## NaMgAs in P4/nmm, +2.4% biaxial strain in the (001) plane, other dimensions held
PBE+D3(BJ) results
remark: without LO-TO splitting
top optical phonon: 317 cm-1

## Ba2SbNbO6 in P4/mmm
MACE-MPA-0 (machine-learned potential) results
remark: without LO-TO splitting
top optical phonon: 578 cm-1